Calculated properties

regular Si atom (as a self-trapping site) near the interface of SiO2 on Si(001) (model 4), 2.9 Å from interface 1 in a-SiO₂, coordinated by 4 O by HISS (remark: one site in one model; shallow levels aren't counted) → stable charge across the gap of Si 0.00 e